Compound & Case & Functional & Remark & Result \\
\hline
clean Si(001)-2×1 & reaction AsH2C(CH3)3(g) → AsHC(CH3)3* + H* (dissociative adsorption) at the two atoms of one dimer (bare Si and bare Si), 2.36 nm² cell & transition-state theory on r²SCAN+rVV10 & this method missed its lab check on barriers & log10 of the rate constant of crossing the barrier in s⁻¹ (from the adsorbed state, 400 °C) 9.2; log10 of the rate constant of crossing the barrier in s⁻¹ (from the adsorbed state, 600 °C) 10.0; log10 of the rate constant of crossing the barrier in s⁻¹ (from the adsorbed state, 800 °C) 10.6; log10 of the rate constant of crossing the barrier in s⁻¹ (from the adsorbed state, 1000 °C) 11.0 \\
α-cristobalite SiO2(101) with 4.9 single silanols per nm² & reaction O-Hf(C5H5)(NMe2)2* + O3 → O-Hf(C5H5)(NMe2)(NMeCH2-OOOH)* (oxidant's insertion; following O-H* + HfCp(NMe2)3 → O-Hf(C5H5)(NMe2)2* + HNMe2; the grafted Hf is bonded to one O of the surface), 1.63 nm² cell & transition-state theory on r²SCAN+rVV10 & not checked against measurements; a barrierless path may exist; a higher saddle may lie on the way; a lower path may exist; an electron probably moves on adsorption; one determinant describes ozone poorly; the surface has already gained unpaired spins & log10 of the rate constant of crossing the barrier in s⁻¹ (from the adsorbed state, 100 °C) 5.8; log10 of the rate constant of crossing the barrier in s⁻¹ (from the adsorbed state, 200 °C) 7.0; log10 of the rate constant of crossing the barrier in s⁻¹ (from the adsorbed state, 300 °C) 7.9; log10 of the rate constant of crossing the barrier in s⁻¹ (from the adsorbed state, 400 °C) 8.4 \\
H-terminated Si0.5Ge0.5(001)-(2×1) apart from the reaction site & reaction Si2H6(g) → SiH3* + SiH3* (dissociative adsorption) at the two atoms of one dimer (bare Si and bare Si), cell cross-section 2.46 nm² parallel to the surface & transition-state theory on HSE06-D3(BJ)//r²SCAN+rVV10 & r2SCAN+rVV10 missed its lab check on barriers; one random arrangement of the alloy & log10 of the rate constant of crossing the barrier in s⁻¹ (from the adsorbed state, 800 °C) 10.2; log10 of the rate constant of crossing the barrier in s⁻¹ (from the adsorbed state, 1000 °C) 10.5 \\